First-principles data

Calculations on the recoil ejection of F from the surface of rearranged form of fluorinated wurtzite ZnO(10-10), with F (kick 25° from the outward normal at a random open azimuth to the F atom, which has 2 F-Zn bonds to the surface and is outermost, 1.34 nm² cell at 0 K) with r2SCAN molecular dynamics (remark: not checked against measurements; a weaker kick sends it skimming sideways, and might free it in the end) yield a minimum recoil kinetic energy needed to escape the surface of 6.52 eV and a threshold recoil energy normalized to the frozen-atom removal energy of 1.17. With r2SCAN ΔSCF on r2SCAN+rVV10 geometries, we obtain for a surface Pt atom (bonded to H and 9 Pt, and to Si of the adsorbate; 0.2 Å above the adsorbate-free surface's top heavy atom) beside reacted SiH2I2 (split into SiH (on Pt), H (on Pt) and 2 × I (on Pt)) on bare (111)-oriented platinum surface (coverage 0.94 per nm²) (remark: its lab check passed, but had no case like this; other products may be lower) an E$_{B}$(Pt 4f7/2) (E$_{F}$ = 0, calibrated to one experimental line) of 71.72 eV, a Pt 4f7/2 binding energy shift relative to the substrate peak of 0.66 eV, a Pt 4f7/2 CLS in the initial-state approximation, relative to the substrate peak of 0.15 eV and a final-state term of ΔE$_{B}$(Pt 4f7/2) relative to the substrate peak of 0.51 eV. With ωB97M-V//r2SCAN+rVV10 with a CCSD(T) cluster correction, we obtain for the reaction O-H* + SiH3(NiPr2) → O-SiH3* + HNiPr2 (first ligand exchange) on Si0.5Ge0.5(100), with OH on each dimer's Si and H on its Ge, on alternate sides of the row (1.22 nm² cell) (remark: not checked against measurements; one random arrangement of the alloy) a reactant adsorption energy (negative if bound) of -0.75 eV, an overall reaction energy, from separated reactants to separated products of -0.90 eV, a reaction energy from separated reactants to adsorbed products, before desorption of -1.28 eV and an E$_{des}$ of the gaseous product of 0.38 eV. Calculations on the reaction Ru(CH2CHCHCH2)(PhEt)* → Ru(CH2CHCHCH)(PhEt)* + H* on Ru(0001) precovered with 7.5 H per nm² (1.59 nm² cell, PhEt: ethylbenzene) with harmonic transition-state theory on rev-vdW-DF2 (remark: this method missed its lab check on clean surfaces' barriers; a bond is so stretched that an adsorbate may be little more than its pieces; the barrier may be far too high, as the path may not begin at the reactant's lowest pose; may be too fast, as any rise to the separated fragments isn't counted) yield a log10 k$_{f}$(200 °C) in s⁻¹ of 5.6, a log10 k$_{f}$(300 °C) in s⁻¹ of 6.8 and a log10 k$_{f}$(400 °C) in s⁻¹ of 7.6. With ωB97X-D3(BJ), we obtain for the activated complex in the gas-phase protolytic reaction between Ta(OH)$_{2}$Br$_{3}$ and H$_{2}$O that yields Ta(OH)$_{3}$Br$_{2}$ and HBr (singlet path, step 2 of 2) an imaginary frequency ν‡ (absolute value) of 400 cm-1 and a net Hirshfeld charge on the first reactant moiety of -0.07 e. Calculations on the O atom (of those within 4 Å) whose 1s level changes most at interstitial H (charge -1) in amorphous Ga-Zn mixed oxide with a molar Ga-to-Zn ratio of 1:5 with HSE06 ΔSCF on r2SCAN geometries (remark: not checked against measurements; a learned potential made the glass; some sites include a lasting rearrangement of the glass; most sites probably have a lower form) yield an O 1s binding energy shift scatter (1σ, 27 sites) of 0.50 eV. With r2SCAN on r2SCAN+rVV10 geometries, we obtain for a Cl atom (in ClSb; bonded to Sb; accepting an H bond from O) of the adsorbed product of the step O-SbCl2* + H → O-SbCl* + HCl (earlier: SbCl3 binds at O-H and loses Cl as HCl) on α-cristobalite SiO$_{2}$(101) with 4.9 Q³ silanols/nm² (coverage 0.61 per nm²) (remark: the product may have lower forms) a net Bader charge of the chlorine atom in the ground state of -0.60 e. Calculations on an O atom (neighbours Zn at 2.00 Å (which has 4 O), Zn at 2.01 Å (4 O), Zn at 2.06 Å (4 O), In at 2.06 Å (4 O); 2.26 Å from the defect) at an O vacancy (charge +2; the missing O was bonded to 2 In and 2 Zn; nearest metals Zn at 2.2 Å, In at 2.5 Å, In at 2.6 Å, Zn at 2.7 Å and Zn at 3.1 Å) in amorphous In-Zn mixed oxide with a molar In-to-Zn ratio of 1:2 (1 eV broadening, energy scale calibrated to ZnO's measured peak) with r2SCAN with half a core hole (remark: such values missed their lab check; a learned potential made the glass) yield an O K-edge onset energy (σ = 0.25 Mb) of 531.44 eV, a centroid energy of the O K-edge absorption spectrum between 528 and 548 eV of 538.62 eV, a 1st peak energy in O K-XANES (of 2 peaks) of 534.9 eV and a hν at the 2nd of 2 O K-edge absorption maxima of 542.3 eV. With PBE0-D3(BJ)/SMD//B3LYP-D4, we obtain for Ge–Si bond oxidation in GeH(GeH$_{3}$)(SiH$_{3}$)-SiH$_{3}$ (SiGe cluster model) by aqueous H$_{2}$O$_{2}$ (3 further explicit waters, etchant at 1 mol/L, an alternative to the lowest path found, multistep oxidation) (remark: this method missed its lab check; ωB97M-V's barriers for Ge and SiGe are far above those from measured etch rates) a largest free energy barrier at 25 °C measured from the reactants or any preceding minimum of 117.2 kJ mol⁻¹. Calculations on a single zinc adatom at the B-type step edge, with its triangular microfacet, on palladium (111) with transition-state theory on RPBE with PBEsol's prefactor (remark: the same calculation in r2SCAN+rVV10 missed its lab check on barriers; the slab's magnetism may be an artefact; only a scale, as the barrier is under 3 kT) yield a per-path rate constant for adatom hopping on the terrace at 250 °C of 2e+11 s⁻¹ and a per-path rate constant for adatom hopping on the terrace at 400 °C of 3.4e+11 s⁻¹. With PBEsol ΔSCF on r2SCAN+rVV10 geometries, we obtain for an O atom (in C9H21O3Ti; bonded to C and Ti, and to Zr of the surface; one of 2 alike) of reacted Ti(OiPr)4 (split into C9H21O3Ti (on O and Zr) and C3H7O (on Zr)) on bare monoclinic ZrO2(-111) (coverage 0.56 per nm²) (remark: not checked against measurements; other products may be lower) an O 1s XPS chemical shift vs. O bonded to C and Ti in gaseous Ti(O-i-Pr)4 of 0.37 eV. With rev-vdW-DF2, we obtain for CF2C(O)O adsorbed on Ir(111) precovered with 5.8 O per nm² (1.03 nm² cell) (remark: this method missed its lab check on clean surfaces) a ΔE$_{f}$ [H$_{2}$O(g)/CH$_{4}$(g)/HF(g)/H$_{2}$(g) reference] of 4.27 eV and a weakening of adsorption relative to the clean surface (positive if weaker) of 0.28 eV. With PBEsol at r2SCAN's lattice, we obtain for a P–vacancy defect pair ($\mathrm{P_{Si}}$–$\mathrm{V_{Zr}}$) in zircon-type ZrSiO$_{4}$ (charge -1, C1 symmetry, local vibrational mode: the 3rd highest of 3 found about its light atoms, in a phonon gap) (remark: its lab check passed, but had no case like this) a wave number within the harmonic approximation of 705 cm-1. Calculations on a C atom (in C6H18N3Ti; bonded to 3 H and N; one of 6 alike) of the adsorbed product of the step Ti(NMe2)4 → Ti(NMe2)3* + NMe2* on bare, unpassivated (110) GaAs (coverage 0.74 per nm²) with r2SCAN ΔSCF on r2SCAN+rVV10 geometries (remark: not checked against measurements; the product may have lower forms) yield a ΔBE(C 1s) referenced to C with 3 H neighbors and one N neighbor in gaseous Ti(NMe2)4, 8-atom average of 0.00 eV, an initial-state part of the C 1s shift (relative to C bonded to 3 H and N in gaseous Ti(NMe2)4, a mean over 8 such atoms) of 1.57 eV and a final-state (screening) part of the C 1s shift (relative to C bonded to 3 H and N in gaseous Ti(NMe2)4, a mean over 8 such atoms) of -1.57 eV. With ωB97M-V//r2SCAN+rVV10, we obtain for the ligand transfer O* + COF2 → O-COF* + F*, which hands F to a top Al atom (originally bonded to 3 O) on pristine amorphous Al$_{2}$O$_{3}$ surface (1.11 nm² cell) (remark: not checked against measurements; a halogen has also taken the site of a surface O; one patch of a glass that a learned potential made) a best-site reaction energy, ΔE$_{r}$, with the separated reactants as the zero of energy of -3.16 eV. Calculations on the reaction SiH2I2* → SiHI2* + H* on Si-terminated Mo3Si(110) precovered with 7.4 Br per nm² (1.35 nm² cell) with RPBE//rev-vdW-DF2 (remark: the layer rearranges into a higher form than its reference, and a lower one may exist; any barrier to entering the layer is left out; only an estimate, as no saddle converged) yield a transition-state energy relative to the gas-phase reactant of 2.34 eV. Calculations on an O atom (bonded to 3 In; 3.02 Å from the defect) at interstitial H (charge -1; as a hydroxyl; nearest metals In at 2.4 Å, In at 2.7 Å, In at 2.7 Å, In at 3.3 Å and In at 3.4 Å) in amorphous In-Zn oxide (In:Zn = 2:1) with LAK on r2SCAN geometries (remark: such values missed their lab check; a learned potential made the glass; it may ionize in a larger cell; metals trap two of the electrons, and in HSE06 such forms are almost never as stable as charge +1) yield a C_Q(¹⁷O) of -1.82 MHz. Calculations on Sr on Hf's site next to Sr on Hf's site in HfO2 (Pca21) (in its lowest form at each charge) with HSE06 (remark: not checked against measurements) yield a lowest eigenvalue of the elastic dipole tensor in charge state -2, with the Fermi level at the VBM (positive for lattice expansion) of 29.1 eV, an elastic dipole tensor, middle principal component, q = -2, E$_{F}$ at VBM, positive if the defect expands the lattice of 42.9 eV and a largest eigenvalue of the defect force-dipole tensor at charge -2, with the Fermi level at the valence band edge (positive when the defect expands the lattice) of 52.6 eV. Calculations on dissolved Sc in NbC (Fm-3m) (rich limits set by the pure elements or spontaneous vacancies, ignoring other compounds) with optB86b-vdW on r2SCAN geometries (remark: the same calculation in r2SCAN missed its lab check; this route is in doubt) yield a Q (V_Nb mechanism, equilibrium, Nb-rich, from the most stable site) of 8.81 eV and a C-rich equilibrium activation enthalpy of diffusion via V_Nb, with its most stable site as the zero of energy of 8.68 eV. Calculations on substitutional C on a Si site at the C54 TiSi$_{2}$(001)/bcc Ta(110) coincidence interface (substituting for Si 1.6 Å from the interface plane, one solute atom per 1.18 nm², matched at 6:15 surface cells, rotated by 10.7°, Ta strained by 1.6% and 0.2%, with a the shortest axis and c the longest) with r²SCAN (remark: not checked against measurements; an idealized interface, with no sites tried inside the Ta; a lower, rearranged form isn't counted) yield a segregation energy from its most stable form, off the lattice sites beside an empty Si site, in bulk TiSi2 (negative if bound) of -1.98 eV. Calculations on the wet chemical oxidation of the Si-Si bond of SiH(SiH$_{3}$)$_{2}$-SiH$_{3}$ (Si cluster model) with aqueous H$_{2}$O$_{2}$ (2 further explicit waters, etchant at 1 mol/L, multistep oxidation) with PBE0-D3(BJ)/SMD//B3LYP-D4 (remark: this method missed its lab check; the change with temperature is unreliable) yield a log10 of the Eyring rate constant per bond (s⁻¹) at 80 °C and 1 M etchant of -7.2. With r²SCAN, we obtain for an Al–Y defect pair ($\mathrm{Al_{Ti}}$–$\mathrm{Y_{Ti}}$) in anatase (titania) (charge -2, atom: Al with 6 O at 1.85 to 1.94 Å, part of the defect) a net Bader charge on Al in the ground state of 2.52 e. Calculations on La- and Ta-codoped o-HfO$_{2}$ (Pca2₁), La at 6.25% and Ta at 6.25% of the cation sublattice ((001) film at -2% biaxial strain, one quasi-random Hf28La2Ta2O64 cell, uniform polarization reversal through the tetragonal structure) with HSE06 on r2SCAN+rVV10 geometries (remark: not checked against measurements) yield an energy barrier to polarisation reversal, ΔE$_{b}$ of 59.9 meV per formula unit. Calculations on an O vacancy holding one H in amorphous In-Nb oxide (In:Nb = 5:1) (Fermi level at the conduction band minimum, against ½O2 and ½H2) with r²SCAN (remark: a learned potential made the glass; not checked against measurements; single trapped electrons weren't searched, and may be lower in hybrids) yield a standard deviation of the site-dependent formation energy for the charge state q = +1 of 0.33 eV.